Simulation summary

Crystal, System, Theory, Remark, Only stable charge state within the gap of amorphous InGaZn₄O₇ [e]
interstitial Zn atom in the vicinity of the a-Al₂O₃/a-InGaZn₄O₇ interface, "1.9 Å into the amorphous InGaZn4O7 from interface 1, bonded to 4 O at charge +2", TASK, one site in one model; shallow levels aren't counted; includes a wider rearrangement of the stack; the defect moves or rebonds away from this site, 2
Hf replacing Zn near the interface of an amorphous HfO₂ layer on amorphous InGaZn₄O₇, "within a-InGaZn₄O₇, 1.5 Å beyond interface 1, first shell of 4 O", DFT-HSE06, one site in one model; shallow levels aren't counted; includes a wider rearrangement of the stack, 2